Simulation summary

When the (100) surface of CoNiGeSi [P21] (9.2 Å film) is calculated with r²SCAN (remark: doubtful: it includes the strain energy of another functional's geometry), the surface energy σ is 1.31 J/m2.